Calculated properties

revTPSS run on chalcopyrite AgAlS2 in I-42d finished: computed direct band gap = 2.111 eV [measured: band gap 3.13 eV (chalcopyrite)]
DD-RSH-CAM run on Y₆WO₁₂ in No. 148, uniaxial strain ε = +2.4% along [0001] finished: computed direct band gap = 6.130 eV
WC run on CsCl-type PdIn, biaxially strained by +2% in the (111) plane, cell otherwise fixed finished: N(E) within ~0.2 eV of E_F = 0.382 states/eV per atom, Fermi-surface average of v_F = 9.305 10⁵ m/s, E(ε) − E(0) = 11.09 meV atom⁻¹, avg. in-plane stress (+ = tension) = 5.262 GPa
r2SCAN run on K2PBr5 in I4mm, on the lattice of K2PCl5 (remark: without LO-TO splitting) finished: maximum zone-center phonon frequency (no LO-TO splitting) = 414 1/cm